Formula; Symmetry; Functional; Remark; Result
cubic SnMn3; Pm-3m; r²SCAN; not the ground state; ΔEf 0.00 eV/atom
hexagonal Rh5W; P-62m; TM; -; volume per atom 14.0 Å^3/atom